Compound & System & Theory & Remark & Result \\
\hline
B_Si near the Si$_{3}$N$_{4}$/Si(001) interface & 0.7 Å into the Si from interface 1 & hybrid DFT (HSE06) & one site in one model; includes a wider rearrangement of the stack; this method missed its lab check & transition level above valence band of Si (+1/0) 0.36 eV; transition level above valence band of Si (0/-1) 0.56 eV \\
vacant Si site near the boundary between Si$_{4}$O$_{5}$N$_{2}$ and a Si(001) substrate & 3.4 Å into the Si from interface 1 & hybrid DFT (HSE06) & one site in one model; one charge is only metastable; the defect moves or rebonds away from this site; a nearby site is lower; a lower state of another sort isn't counted; this method missed its lab check & transition level above valence band of Si (-2/-3) 1.37 eV \\
regular Si-Si bond with an added Cl atom near the nitrided SiO$_{2}$/Si(001) interface & 1.2 Å into the Si from interface 1 & TASK & one site in one model; the same calculation in HSE06 missed its lab check & transition level above valence band of Si (+1/-1) 0.09 eV \\
interstitial H near the interface of HfSiO4 on Si(001) & 0.1 Å into the Si from interface 2, the lower (001) face of Si against HfSiO4, bonded to 1 O at charge +1, bonded to 1 Si at charge -1 & DFT (r2SCAN) & one site in one model; its rebonding leaves an atom further out short of a bond; the same calculation in HSE06 missed its lab check & transition level above valence band of Si (+1/-1) 0.47 eV \\
vacant Si site near the boundary between Si$_{2}$N$_{2}$O and a Si(001) substrate & 3.5 Å into the Si from interface 2, at a site bonded to 4 Si & HISS & one site in one model; one charge is only metastable; includes a wider rearrangement of the stack; its rebonding leaves an atom further out short of a bond; the same calculation in HSE06 missed its lab check & transition level above valence band of Si (+2/+1) -0.21 eV \\